First-principles data

formula  space group  method  me*[010] [mₑ]  electron m* at 10° relative to the a axis [mₑ]
CsP₂IO₈  C2/m, no. 12  DFT (r2SCAN)  0.38  17